Calculated properties

Crystal; System; Theory; Remark; Enthalpy at 298 K relative to the separated reactants [kJ/mol]
the product complex of the gas-phase ligand exchange Co(tmeda)Cl2 + SiH(CH3)3 → CoH(tmeda)Cl + SiCl(CH3)3; "quartet; tmeda: tetramethylethylenediamine"; PW6B95-D3(BJ)//ωB97X-D3(BJ); not checked against measurements; 44.4
reactant adduct in the vapor-phase protolysis step WO(OH)₂Cl₂ + H₂O → WO(OH)₃Cl + HCl; spin multiplicity 1; ωB97M-V//ωB97X-D3(BJ); not checked against measurements; -54.7
product complex of the gas-phase abstraction Ir(Me-amd)(CO)2 + O → Ir(CH3NC(CH2)NCH3)(CO)2 + OH; "triplet; Me-amd: N,N'-dimethylacetamidinate"; ωB97M-V//ωB97X-D3(BJ); not checked against measurements; -139.4
product complex for the gas-phase protonolysis reaction SiF₃NH₂ + NH₃ → SiF₂(NH₂)₂ + HF; spin multiplicity 1; r²SCAN-D4//ωB97X-D3(BJ); not checked against measurements; 36.2
initial complex of TaH₃F₂ with AlH₃ on the gas-phase ligand-exchange pathway to TaH₄F + AlH₂F; spin multiplicity 1; ωB97M-V//ωB97X-D3(BJ); not checked against measurements; -131.0
initial complex of Ta(CH₃)₂Cl₃ with Al(CH₃)₃ on the gas-phase ligand-exchange pathway to Ta(CH₃)₃Cl₂ + Al(CH₃)₂Cl; spin multiplicity 1; r²SCAN-D4//ωB97X-D3(BJ); not checked against measurements; -28.9
reactant adduct in the vapor-phase protolysis step AlH(CH₃)₂ + CH₃SH → Al(CH₃S)(CH₃)₂ + H₂; spin multiplicity 1; r²SCAN-D4//ωB97X-D3(BJ); not checked against measurements; -66.4
reactant complex of the gas-phase reaction HfCp2Cl2 + Si(NH2)4 → Hf(NHSi(NH2)3)Cp2Cl + HCl; "singlet; second reactant: a molecular model of an amino group; surface modeled: silicon nitride"; PW6B95-D3(BJ)//ωB97X-D3(BJ); not checked against measurements; -35.5
reactant complex of the gas-phase protolysis Co(acac)2 + CH3OH → Co(CH3O)(acac) + Hacac; "quartet; Hacac: acetylacetone (enol), acac: acetylacetonate"; ωB97M-V//ωB97X-D3(BJ); not checked against measurements; -33.8
intermediate of the gas-phase ligand exchange Ir(acac)3 + BH3 → IrH(acac)2 + BH2OC(CH3)(CHC(CH3)(O)); "singlet, with both the old and the new bonds; acac: acetylacetonate"; PBE0-D3(BJ)//ωB97X-D3(BJ); not checked against measurements; -98.7
prereaction complex for gas-phase formation of CoH(OH)Cl₂ from CoCl₂ and H₂O by oxidative addition (OA); quartet state; PBE0-D3(BJ)//ωB97X-D3(BJ); not checked against measurements; -75.9
the reactant complex of the gas-phase protolysis InCl3 + HBr → InBrCl2 + HCl; singlet; r²SCAN-D4//ωB97X-D3(BJ); not checked against measurements; -34.6
intermediate of the gas-phase ligand exchange Al(CH3)2Cl + Al(N(CH3)2)3 → Al(N(CH3)2)(CH3)Cl + Al(N(CH3)2)2(CH3); spin multiplicity 1, containing both the breaking and the forming bonds; PBE0-D3(BJ)//ωB97X-D3(BJ); not checked against measurements; -152.5
product complex for the gas-phase protonolysis reaction Rh(OH)₂F₄ + H₂O → Rh(OH)₃F₃ + HF; quartet state; PW6B95-D3(BJ)//ωB97X-D3(BJ); not checked against measurements; -53.1
an intermediate of the gas-phase ligand exchange Ti(N(CH3)2)2Cl2 + Al(CH3)3 → Ti(N(CH3)2)2(CH3)Cl + Al(CH3)2Cl; singlet, with both the old and the new bonds; PBE0-D3(BJ)//ωB97X-D3(BJ); not checked against measurements; -28.3
reactant complex of the gas-phase protolysis Pt(CH3)(cod)Cl + HCl → Pt(cod)Cl2 + CH4; "singlet; cod: 1,5-cyclooctadiene"; PBE0-D3(BJ)//ωB97X-D3(BJ); not checked against measurements; -33.1